DFT results

compound; symmetry; system; theory; remark; result
GaAlSb2; Cm; (010) surface, 5.6 Å film; PBE; -; N(E) within ~0.2 eV of E_F 0.363 states/eV per atom
W3Mo; R-3m; (0001) surface, 4.6 Å film; PBE; doubtful; N(E) within ~0.2 eV of E_F 0.657 states/eV per atom
PbGa2GeTe2; C2/m; sheet, 1 layer; LDA; -; N(E) within ~0.2 eV of E_F 0.042 states/eV per atom
PtPdZn2; Cmcm, no. 63; (010) surface, film thickness 8.1 Å; PBE; doubtful; N(E) within ~0.2 eV of E_F 0.356 states/eV per atom
Heusler FeCo2Ge; -; (110) surface, film thickness 6.0 Å; PBEsol; doubtful; N(E) within ~0.2 eV of E_F 0.772 states/eV per atom
TiCrC2; R-3m, no. 166; (11-20) surface, film thickness 5.9 Å; LDA; doubtful; N(E) within ~0.2 eV of E_F 0.589 states/eV per atom
AuGa; -; (001) film, about 9 Å thick, with La for the outermost Ga; LDA; doubtful; N(E) within ~0.2 eV of E_F 0.525 states/eV per atom
CuBiOTe; P4/nmm, no. 129; (100) surface, film thickness 4.0 Å; PBE; -; N(E) within ~0.2 eV of E_F 0.133 states/eV per atom
CaBe2Ge2; P4/nmm, no. 129; -; PBE; -; N(E) within ~0.2 eV of E_F 0.171 states/eV per atom
L10 MgIn; -; (110) surface, film thickness 11.6 Å; LDA; -; N(E) within ~0.2 eV of E_F 0.457 states/eV per atom
Au; Fm-3m; -; WC; -; "N(E) within ~0.2 eV of E_F 0.288 states/eV per atom; average Fermi velocity 13.22 10⁵ m/s"
L12 Mg3Sn; -; (111) surface, film thickness 5.1 Å; WC; doubtful: the k-mesh, or the interpolation on it, may be too coarse; N(E) within ~0.2 eV of E_F 0.620 states/eV per atom
NbTiO4; Cmmm, no. 65; (100) surface, film thickness 13.2 Å; PBE; -; N(E) within ~0.2 eV of E_F 0.470 states/eV per atom
Fe2Co5; -; slab cut parallel to the (100) plane, ~8 Å thick ({310} of the parent cubic lattice), outermost Fe replaced by Ru; PBE; -; "N(E) within ~0.2 eV of E_F 1.306 states/eV per atom; spin polarization P close to the Fermi level -48.60 %; maximum atom-resolved spin moment 2.644 Bohr magnetons"
CoCu2; Fm-3m; (110) surface, 5.9 Å film; PBE; -; "N(E) within ~0.2 eV of E_F 1.148 states/eV per atom; spin polarization P close to the Fermi level -58.63 %; maximum atom-resolved spin moment 1.742 Bohr magnetons"
CoAl5; P2/m, no. 10; (001) surface, film thickness 19.4 Å; PBE; -; N(E) within ~0.2 eV of E_F 0.491 states/eV per atom
CSi3; R3m, no. 160; -; PBEsol; -; "N(E) within ~0.2 eV of E_F 0.223 states/eV per atom; average Fermi velocity 8.046 10⁵ m/s"
FeB-type TiSi; Pnma, no. 62; (001) surface, film thickness 9.9 Å; PBEsol; -; N(E) within ~0.2 eV of E_F 0.815 states/eV per atom
MoPt2-type VPt2; Immm; (010) surface, 5.7 Å film; PBE; -; N(E) within ~0.2 eV of E_F 1.491 states/eV per atom
Hf2TiSe3Te3; Cm, no. 8; 2D sheet, layer count 2; PBE+D3(BJ); -; N(E) within ~0.2 eV of E_F 0.258 states/eV per atom
Ag3In; P-6m2; (11-20) surface, 7.7 Å film; r²SCAN+SOC; doubtful; N(E) within ~0.2 eV of E_F 0.279 states/eV per atom
beta-AuSe; C2/m, no. 12; (010) surface, film thickness 3.8 Å; PBEsol; -; N(E) within ~0.2 eV of E_F 0.216 states/eV per atom
PdS2; Pbca, no. 61; (010) surface, film thickness 8.4 Å; WC; -; N(E) within ~0.2 eV of E_F 0.438 states/eV per atom
InSn; P4/mmm; (110) surface, 11.7 Å film; PBE; -; N(E) within ~0.2 eV of E_F 0.519 states/eV per atom
FeB-type HfSi; Pnma; -; rVV10; -; N(E) within ~0.2 eV of E_F 0.221 states/eV per atom
Sr2CoH6; Fm-3m, no. 225; -; PBEsol; -; N(E) within ~0.2 eV of E_F 0.179 states/eV per atom
Zr2CSi; Pmc21, no. 26; (010) surface, film thickness 15.1 Å; r2SCAN; -; N(E) within ~0.2 eV of E_F 0.370 states/eV per atom
L10 PdNi; -; (110) surface, film thickness 9.4 Å; PBEsol; -; "N(E) within ~0.2 eV of E_F 1.628 states/eV per atom; spin polarization P close to the Fermi level -72.73 %; maximum atom-resolved spin moment 0.902 Bohr magnetons"
NiSi; -; slab cut parallel to the (001) plane, roughly 11 angstroms thick; PBEsol; -; N(E) within ~0.2 eV of E_F 0.362 states/eV per atom
In; I4/mmm; (110) surface, 13.5 Å film; PBEsol+D3(BJ)+SOC; -; N(E) within ~0.2 eV of E_F 0.510 states/eV per atom
WMoSi4; C2/m; (100) surface, 3.9 Å film; PBE; -; N(E) within ~0.2 eV of E_F 1.126 states/eV per atom
cubic ZrN; -; (110) surface, film thickness 4.9 Å; PBEsol; -; N(E) within ~0.2 eV of E_F 0.615 states/eV per atom